{"formula": "peroxy linkage formed by self-trapped holes (charge state +2) in an amorphous oxide of In and Ga in the atomic ratio 1:1", "case": "on atoms at most a few Å from an O site at the VB maximum, starting bond distances to Ga/In/In = 1.91/2.04/2.13 Å, EC − EF = 0, ref. perfect film", "xc": "DD-PBE0", "remark": "a learned potential made the glass; not checked against measurements, and a related check on crystals missed; one site in one model", "ΔEf (charge +2) [eV]": 4.71}
{"formula": "PtSi", "sg": "Pnma", "xc": "PBEsol + defect scattering theory", "remark": "not checked against measurements; the crystal distorts easily, so it may depend on the cell", "vacancy resistivity per at.% of Pt in excess of stoichiometry, dilute limit, for vacant Si sites [μΩ-cm]": 33.0, "vacancy resistivity per at.% of Si in excess of stoichiometry, dilute limit, for vacant Pt sites [μΩ-cm]": 73.4}
{"formula": "isolated neutral He–Sb atom pair", "case": "lowest-lying state found, measured from the free-atom dissociation limit", "xc": "scalar-relativistic MP2", "remark": "not checked against measurements", "interaction energy at a separation of 0.8 Å [eV]": 58.19, "interaction energy at a separation of 0.9 Å [eV]": 37.08, "interaction energy at a separation of 1 Å [eV]": 23.86, "interaction energy at a separation of 1.1 Å [eV]": 15.62, "interaction energy at a separation of 1.2 Å [eV]": 10.50, "interaction energy at a separation of 1.3 Å [eV]": 7.311}
{"formula": "W (110), bare", "case": "reaction Mo(NtBu)2(NMe2)2 → Mo(NtBu)2(NMe2)* + NMe2* (Mo(NtBu)2(NMe2)2 = bis(tert-butylimido)bis(dimethylamido)molybdenum) at a full inhibitor layer of 3-hexyne (bound by hexyne → C6H9* + ½ H2; 3.4 per nm²), less one molecule per cell,, 1.48 nm² periodic slab, gas held at 10 Pa", "xc": "transition-state theory on r2SCAN+rVV10", "remark": "not checked against measurements; a higher saddle may lie on the way; a product has no bond to the surface, and might desorb; other bonds change too; the inhibitors move aside, over an unknown barrier; with estimated vibrations", "log10 of the net turnover frequency in s⁻¹ at 150 °C, neglecting competing reactions": -43.2, "log10 of the net turnover frequency in s⁻¹ at 250 °C, neglecting competing reactions": -36.2, "log10 of the net turnover frequency in s⁻¹ at 350 °C, neglecting competing reactions": -31.5}
{"formula": "ZrHfO4", "sg": "Pc", "case": "Al–Si complex (Al_Zr–Si_Hf), polar orthorhombic, layer-by-layer Hf/Zr ordering on (001), defect charge -1", "xc": "r²SCAN", "average partial charge from Bader analysis of 2 oxygen atoms 3.9 Å away from the defect center [e]": -1.40, "Bader effective charge of an individual Zr atom at a distance of 4.2 Å from the defect center [e]": 2.66, "Bader effective charge of an individual Hf atom at a distance of 5.3 Å from the defect center [e]": 2.65}
{"formula": "gaseous MoO(OH)⁻", "case": "triplet, anion of: hydroxooxomolybdenum", "xc": "PBE0-D3(BJ)//ωB97X-D3(BJ)", "remark": "the singlet is spin-contaminated, so the true gap is probably about twice this", "E(singlet) − E(triplet) [eV]": 0.28}
{"formula": "gaseous aminotrimethylsilane (SiMe3(NH2))", "case": "C atom (bonded to 3 H and Si; one of 3 alike), isolated molecule", "xc": "r2SCAN on r2SCAN+rVV10 geometries", "C Bader charge (ground state) [e]": -0.74, "Bader atomic charge q(C) in the core-hole final state, hole charge counted [e]": -1.41, "initial-state C 1s CLS range over like atoms (max − min) [eV]": 0.06}
{"formula": "elementary step CH3NC(CH)O* + O* → CH3NC(C)O* + OH* on Ru(10-11)", "xc": "optB88-vdW//rev-vdW-DF2", "remark": "not checked against measurements", "ΔrE for separately adsorbed species [eV]": 0.32}
{"formula": "H-terminated GaN(0001)", "case": "neutral Si atom on Ga's site, H coverage of 3/4 monolayer, surface supercell of 1.05 nm²", "xc": "RPBE//r2SCAN+rVV10", "remark": "r2SCAN+rVV10 missed its lab check; the polar slab has an unscreened field; the reference has a trapped carrier, so it depends on that one's depth", "segregation energy from the fifth atomic layer to the top atomic layer (a covered site) (negative if favourable) [eV]": -0.43, "segregation energy from the fifth atomic layer to the top atomic layer (a threefold site) (negative if favourable) [eV]": -0.05, "energy of segregation to atomic layer 3 from atomic layer 5 (negative values favor segregation) [eV]": -0.44}
{"formula": "gaseous ReO2Br", "case": "name: bromodioxorhenium", "xc": "CCSD(T)//ωB97X-D3(BJ)", "remark": "not checked against measurements", "vertical ionization energy [eV]": 9.70, "AIE [eV]": 9.62, "vertical electron affinity (VEA) [eV]": 2.15, "adiabatic electron affinity (AEA) [eV]": 2.45, "anion VDE [eV]": 2.63}
{"formula": "alpha-Al2O3", "sg": "R-3c", "case": "Cl–vacancy complex (Cl_O–V_Al), charge +1, spin 1/2, about C1 symmetry, nucleus: Al with 5 O at 1.77 to 2.05 Å and 1 Cl at 2.57 Å, 4.8 Å from the atom with the most spin", "xc": "r2SCAN on HSE06 geometries", "remark": "the ground state is unsure", "²⁷Al quadrupolar coupling constant [MHz]": 5.90, "site spin magnetisation (Voronoi-cell integration) [electrons]": 0.007}
{"formula": "a-Si4O5N2", "case": "one He atom, diffusion bottleneck of a single cell, in an Si6N1O5 ring, centered 2.13 Å from the closest atom of the guest-free glass, closest contact d(He–O) = 2.27 Å", "xc": "r2SCAN+rVV10", "remark": "a learned potential made the glass", "length of the activated jump [Å]": 5.4, "maximum host-atom displacement between the endpoints of the migration step [Å]": 0.0, "energy barrier for that single jump from its higher-energy side at coarser settings [eV]": 0.37, "Em of that single hop from its lower-energy site (coarser settings) [eV]": 0.38}
{"formula": "GaCu2Ba", "sg": "R-3m", "case": "relaxed using the r2SCAN functional", "xc": "r2SCAN + spin-orbit coupling", "Fermi velocity averaged over the Fermi surface [×10⁵ m/s]": 8.00}
{"formula": "NiSi2", "case": "densely packed step exposing a triangular microfacet (step B) on the (111) facet, fluorite structure, unreconstructed, terrace ending in a whole Si-Ni-Si layer, one layer high, from the vicinal (221) surface with terraces 11.0 Å wide, third lowest-energy edge termination in PBEsol at midway chemical potentials, whose least coordinated atom is Si with 4 neighbours, with 1 more Si atom per period than the crystal and its terraces would have, for the Si atom with 6 neighbours within 2.80 Å", "xc": "GGA-PBEsol", "outward displacement from the bulk position normal to the vicinal surface [Å]": -0.17, "average change from bulk in the lengths of bonds to neighboring atoms [%]": -2.2}
{"formula": "CH3Br adsorbed on the Si-terminated NbSi2(10-12) surface", "xc": "detailed balance with unit sticking on rev-vdW-DF2", "remark": "this method missed its lab check on binding energies", "log₁₀ of the desorption rate coefficient in s⁻¹ at 200 °C": 10.4, "log₁₀ of the desorption rate coefficient in s⁻¹ at 300 °C": 11.1, "log₁₀ of the desorption rate coefficient in s⁻¹ at 400 °C": 11.6}
{"formula": "amorphous phase of In-Ga-Zn-O with 1:3:6 cation stoichiometry", "case": "In atom (with a share of the trapped electrons; neighbours O at 2.09, 2.20, 2.20 and 2.26 Å; nearest metal Zn at 2.61 Å; 4.48 Å from the defect) at interstitial H (charge -1; as a hydroxyl; nearest metals Zn at 2.4 Å, Zn at 2.4 Å, Zn at 2.6 Å, Ga at 2.7 Å and Ga at 2.8 Å)", "xc": "HSE06 on r2SCAN geometries", "remark": "such values missed their lab check, which had only other elements; a learned potential made the glass; metals trap two of the electrons, and in HSE06 such forms are almost never as stable as charge +1; includes a lasting rearrangement of the glass", "quadrupole coupling constant C_Q of ¹¹⁵In [MHz]": -255, "asymmetry parameter η of the electric field gradient tensor": 0.72}
{"formula": "yttrium-doped Hf0.5Zr0.5O2 in the polar Pca2_1 phase, Y on 6.25% of cation sites with compensating V_O on 1.56% of O sites", "case": "uniform cation-plane-crossing switching path through Pbcm (oxygen crosses), (111) film, ε_biax = -2%, one quasirandom Hf15Zr15Y2O63 cell", "xc": "r2SCAN+rVV10", "remark": "this method missed its lab check; real films switch at far lower fields", "forward-switching intrinsic Ec, from the steepest gradient of the energy–polarization path [MV/cm]": 15.6, "homogeneous-switching coercive field from the path's steepest slope, backward [MV/cm]": 14.5}
{"formula": "m-ZrO2", "case": "C–Si complex (C_O–Si_Zr), charge +2, on the O site with 3 Zr at 2.05 to 2.16 Å, atom: C with 2 O at 1.43 to 1.47 Å, 1 Si at 1.85 Å and 1 Zr at 2.44 Å, part of the defect", "xc": "r2SCAN ΔSCF", "remark": "such values missed their lab check; less sure, as charge may have moved towards the hole", "C 1s BE shift referenced to the C_i defect with charge +4 [eV]": -6.41, "final-state contribution to the C 1s core-level shift relative to interstitial C in charge state +4 [eV]": -0.92}
{"formula": "Si", "case": "Ag interstitial, global-minimum configuration found for each charge state", "xc": "DD-r2SCAN", "relaxation volume at charge +1, Fermi level at the top of the valence band [Å3]": 14.1, "relaxation volume of the defect with charge +1, electron chemical potential at the CBM [Å3]": 11.4, "dΔE_f/dε for (001) in-plane biaxial strain (positive in tension), q = +1, εF = 0 at the VBM [meV/%]": -110, "dE_f/dε (uniaxial stress ∥ [110], tensile ε > 0, q = +1, EF = E_VBM) [meV/%]": -52}
{"formula": "substitutional F on the O site in amorphous In-Ga-O (In:Ga = 2:1)", "case": "per-site values, averaged", "xc": "DD-PBE0", "remark": "a learned potential made the glass; not checked against measurements; some of its traps are shallow in r2SCAN, and may ionise in a larger cell", "charge-state transition level (1+/1-) under the CBM [eV]": -0.82}
{"formula": "monoclinic Ga2O3", "case": "Ga monovacancy, Ga site surrounded by 4 O atoms averaging 1.84 Å away, m_tot(q = -1) = 2 μB, m_tot(q = -2) = 1 μB, q = -1 not in its ground-state configuration", "xc": "DD-r2SCAN", "remark": "one charge is never the lowest (negative U); such values missed their lab check", "PL band width W(0 K) for electron capture by the -1 state [eV]": 0.61}
{"formula": "gaseous GeBrI3", "case": "name: bromotriiodogermane", "xc": "r2SCAN-D4//ωB97X-D3(BJ)", "remark": "not checked against measurements", "adiabatic ionisation potential (AIP) for forming the rearranged cation [eV]": 9.07, "adiabatic electron affinity (AEA) [eV]": 2.80}
{"formula": "amorphous In-Zn mixed oxide with a molar In-to-Zn ratio of 1:2", "case": "Zn atom (bonded to 4 O; 3.90 Å from the defect) at an O vacancy (charge +2; the missing O was bonded to 1 In and 3 Zn; nearest metals Zn at 2.0 Å, Zn at 2.2 Å, In at 2.4 Å, Zn at 2.7 Å and Zn at 3.3 Å)", "xc": "LAK on r2SCAN geometries", "remark": "such values missed their lab check; a learned potential made the glass; includes a lasting rearrangement of the glass", "C_Q(⁶⁷Zn) [MHz]": -28.0}
{"formula": "gaseous Si(OtBu)3", "case": "name: tris(tert-butoxo)silicon", "xc": "ωB97X-D3(BJ)", "ZPVE [eV]": 10.401}